WMoO6 in Imma, +1.5% uniaxial strain along [010], other dimensions held / r2SCAN (remark: doubtful) / strain energy: 4.632 meV per atom